crystal & space group & system & theory & remark & result & observed \\
\hline
Ga6Al2P3As5 & Pm & neutral Al-on-P antisite (site 1 of 3), 32-atom cell & LDA & doubtful & net spin moment of the cell 0.000 μB & - \\
Hg3Zn2Se5 & Cm & Li_Hg center (site 2 of 3), 1 out of 9 & r2SCAN & - & theoretical widest gap near the Fermi level 0.503 eV; theoretical gap between filled and empty levels 0.000 eV & - \\
Mg3La3AuIn2 & P-62m & (10-10) surface, 6.6-Å-thick slab & r2SCAN & - & theoretical band gap 0.00 eV & - \\
Y3ScO & Pm-3m & neutral Sc_i center, 35-atom host supercell & PBEsol & - & density of states within about 0.4 eV of the Fermi level 1.053 states/eV per atom & - \\
CaCu3Si4O12 & Im-3 & - & PBEsol+DMFT & - & largest lasting moment of a d shell in the paramagnet 0.869 μB; largest instantaneous moment of a d shell 0.940 μB & - \\
Ca3Al2O6 & I4/mmm & S_O center (next to 1 Al), 1 out of 30 & HSE06 & - & theoretical widest gap near the Fermi level 4.220 eV; theoretical gap between filled and empty levels 4.220 eV & - \\
Mg4Ag3Sn & R-3m & (11-20) surface, 7.1-Å-thick slab & PBEsol & - & work function 3.94 eV & - \\
Yb2GdIn3 & P-3m1 & - & HSE03 & doubtful: it includes the strain energy of another functional's geometry & energy of mixing from YbIn and GdIn in the Pm-3m structure 1.039 meV/atom & - \\
CoNi & Pnma & (010) surface, 7.9 Å film & r2SCAN+rVV10 & - & work function 5.06 eV & - \\
Fe3Ge & Pm-3m & Bi substituting for Fe, 16.7% Bi & SCAN & - & density of states within about 0.4 eV of the Fermi level 0.617 states/eV per atom; spin polarisation near the Fermi level -47.73 %; net spin moment of the cell 12.9 μB; largest spin moment on one atom 2.860 μB & - \\
Sc5MnCu4 & P4/mmm & - & PBEsol & - & elastic constant C13 72.04 GPa; elastic constant C33 131.4 GPa; elastic constant C44 52.82 GPa; largest spin moment on one atom 1.662 μB; Poisson's ratio (Hill average) 0.312; longitudinal speed of sound in a polycrystal 5.231 km/s & - \\
MgCuIn4 & I4/mcm & neutral V_In center, 24-atom host supercell & PBEsol & - & density of states within about 0.4 eV of the Fermi level 0.381 states/eV per atom & - \\
ZrSn3S7Se & P1 & neutral Se interstitial, 24-atom cell & rVV10 & - & largest shift of a host atom 1.284 Å & - \\
NbNi9Cu2 & P4/mmm & Mo substituting for Nb, 1 in 4 & optPBE-vdW & - & density of states within about 0.4 eV of the Fermi level 1.162 states/eV per atom; spin polarisation near the Fermi level -31.11 %; net spin moment of the cell 9.877 μB; largest spin moment on one atom 0.515 μB & - \\
KCa2O6I & R3 & neutral V_Ca center (site 1 of 2), 40-site supercell, all Δμ = 0 relative to the elemental phases & r2SCAN & - & defect formation energy 9.82 eV & - \\
FeCo7 & P-6m2 & (11-20) surface, 3.7-Å-thick slab & HSE06 & - & theoretical band gap 0.00 eV & - \\
LaCoGa6 & P4/mmm & Ge_Ga center (next to 2 Co and 3 Ga), 1 out of 24 & LDA & - & density of states within about 0.4 eV of the Fermi level 0.394 states/eV per atom & - \\
Si5CGe4 & Cm & - & PET-MAD-S 1.6 (machine-learned potential) & - & lowest optical phonon at the zone centre (negative if imaginary) 91.32 cm⁻¹ & - \\
In2Ga2As3Sb & Pmm2 & neutral Sb_Ga center (next to 2 As and 2 Sb), 32-site supercell, all Δμ = 0 relative to the elemental phases & AM05 & doubtful: it includes the strain energy of another functional's geometry & defect formation energy 1.68 eV & - \\
Mg3Zn4S7 & Cm & neutral V_Zn center (site 3 of 4), 42-site supercell, all Δμ = 0 relative to the elemental phases & r2SCAN+rVV10 & doubtful: it includes the strain energy of another functional's geometry & defect formation energy 4.94 eV & - \\
Rb2AlInBi2H2 & Pm & - & mTASK & - & theoretical band gap 1.15 eV & - \\
Cr3W3Os2S8 & P1 & - & r2SCAN+rVV10 & doubtful: it includes the strain energy of another functional's geometry & energy of formation -0.34 eV/atom & - \\
ZrS3 & P2_1/m & Co_S center (site 1 of 3), 1 out of 24 & HSEsol & doubtful & theoretical widest gap near the Fermi level 0.581 eV & undoped ZrS3 (ZrSe3 type, P21/m): optical gap 2.2 eV (optical absorption) \\
Ga3Se4 & P-43m & neutral V_Se center, 28-atom host supercell & WC & - & density of states within about 0.4 eV of the Fermi level 0.061 states/eV per atom & - \\